Task: estimate the PW6B95-D3(BJ)//ωB97X-D3(BJ) result for the product complex of the gas-phase ligand exchange PtCl2(CO)2 + AlH(CH3)2 → PtHCl(CO)2 + Al(CH3)2Cl (singlet) (remark: not checked against measurements).
Answer: enthalpy relative to the separated reactants at 298 K -221.1 kJ mol⁻¹

Task: estimate the hybrid DFT (HSE06) result for one N atom replacing one O atom in a-InGaZnO4 (O site with Ga–O = 1.92 Å and Zn–O = 1.94, 1.99, 2.06 Å before defect formation) (remark: a learned potential made the glass; not checked against measurements, and a related check on crystals missed; one site in one model).
Answer: reaction energy Er for occupying the vacant O site from ½N2 (charge state going from 0 to -1, electron chemical potential at the CBM, negative if downhill) -0.42 eV and reaction energy Er for occupying the vacant O site from ½N2 (charge state going from +2 to -1, electron chemical potential at the CBM, negative if downhill) -0.93 eV

Q: What does hybrid DFT (HSE06) give for V_N near the interfaces of Si3N4 on polar-terminated GaN (depth 1.4 Å in a-Si3N4 from interface 2 with the N face (000-1) of GaN, site with 3 Si neighbours) (remark: one site in one model; not converged with the cell's size; this method missed its lab check)?
A: The effective U for charge state 0 is -1.10 eV.

Task: estimate the ωB97M-V//ωB97X-D3(BJ) result for the gas-phase dissociative electron attachment e⁻ + Co(SiCl3) → Co⁻ + SiCl3 (remark: not checked against measurements).
Answer: thermochemical onset at 0 K 1.85 eV